Calculated properties

* Hg2Pt(100) in #123, PtHg-terminated, with Hg beneath: DFT (r2SCAN) vacuum work function 4.69 eV
* Tl3Br7F in #8: r2SCAN+rVV10 monolayer thickness between outermost atomic centers 3.34 angstrom, interlayer distance in the bulk crystal 6.22 angstrom, shortest interlayer contact 3.61 angstrom
* beta-Ga2O3 in C2/m, interstitial Ga: hybrid DFT (HSE06) (remark: shallow levels aren't counted) highest stable charge state 3 e, minimum stable charge 1 e
* 1T-ZrSe2(0001), Se-terminated, with Zr beneath: r2SCAN+rVV10 cleavage energy Ecl 20.1 meV Å⁻², direction-averaged surface stress (tensile positive) -0.1 N/m